Calculated properties

LuInSe2 in R-3m, share: 50 by r2SCAN0 with 50% exact exchange → band gap E_g calculated with the r2SCAN0 hybrid functional at 50% Fock exchange 2.72 eV